Computed values

Q: What does SevenNet-0 (machine-learned potential) give for CrRe2MoO12 in P4mm (remark: without LO-TO splitting)?
A: The highest phonon wavenumber at q = 0 (without LO–TO splitting) is 1051 cm-1.

Q: What does r2SCAN give for cubic strontium zirconium oxide in Pm-3m, No. 221 (remark: without LO-TO splitting)?
A: The highest phonon wavenumber at q = 0 (without LO–TO splitting) is 565 cm-1.